Task: estimate the DFT-LDA result for a (11-20)-oriented Ir3 Ru1 surface (R-3m) (d_slab = 5.4 Å) (remark: doubtful: it includes the strain energy of another functional's geometry).
Answer: specific surface energy 3.97 J/m2

Task: estimate the DFT (PBEsol) result for the (10-10) surface of Mg2NiSi (P63/mmc) (3.5 Å film).
Answer: specific surface energy 1.29 J/m2

Q: What does r2SCAN+D3(BJ) give for a (11-20)-oriented K1 Rh1 Se2 surface (R3m) (d_slab = 3.8 Å)?
A: The specific surface energy is 0.69 J/m2.

Task: estimate the DFT (PBEsol) result for a (001)-oriented Au1 Si1 Y1 surface (Pnma) (d_slab = 15.4 Å).
Answer: specific surface energy 1.74 J/m2

Q: What does TM give for the (110) surface of Pd8Sn (I4/mmm) (5.9 Å film) (remark: doubtful: it includes the strain energy of another functional's geometry)?
A: The specific surface energy is 2.07 J/m2.

Task: estimate the DFT (r2SCAN) result for the (010) surface of PdGa3Sn (P21/m) (7.8 Å film).
Answer: specific surface energy 0.69 J/m2

Task: estimate the rev-vdW-DF2 result for the (100) surface of Zr2AlSi2 (Immm) (7.7 Å film) (remark: doubtful: it includes the strain energy of another functional's geometry).
Answer: specific surface energy 1.95 J/m2

Task: estimate the r2SCAN+SOC result for a (010)-oriented Ag3 Pt1 surface (C2/m) (d_slab = 8.5 Å) (remark: doubtful: it includes the strain energy of another functional's geometry).
Answer: specific surface energy 1.27 J/m2

Task: estimate the PET-OMAD-S (machine-learned potential) result for a (100)-oriented Mo2 V3 W3 surface (Immm) (d_slab = 7.7 Å).
Answer: specific surface energy 3.56 J/m2

Task: estimate the vdW-DF2 result for the (100) surface of In4GaP4As (I-4m2) (8.2 Å film) (remark: doubtful: it includes the strain energy of another functional's geometry).
Answer: specific surface energy 0.57 J/m2

Task: estimate the PET-MAD-S 1.6 (machine-learned potential) result for a (001)-oriented Al2 Hf1 Pd8 surface (Immm) (d_slab = 18.2 Å).
Answer: specific surface energy 1.61 J/m2

Q: What does MACE-MPA-0 (machine-learned potential) give for the (11-20) surface of Pt2Ag (P-3m1) (12.4 Å film)?
A: The specific surface energy is 1.61 J/m2.

Task: estimate the DFT (PBEsol) result for the (101) surface of Hf5Rh4Zn (P4/mmm) (12.9 Å film).
Answer: specific surface energy 2.38 J/m2

Task: estimate the EAM (force field) result for the (100) surface of MgPdAu6 (I4/mmm) (10.0 Å film).
Answer: specific surface energy 0.98 J/m2

Task: estimate the r2SCAN+SOC result for a (110)-oriented Ru1 Zr4 surface (I4/m) (d_slab = 11.0 Å) (remark: doubtful: it includes the strain energy of another functional's geometry).
Answer: specific surface energy 1.61 J/m2

Task: estimate the PET-OMat-S (machine-learned potential) result for a (101)-oriented Fe1 Na1 P1 surface (P4/nmm) (d_slab = 6.5 Å).
Answer: specific surface energy 1.02 J/m2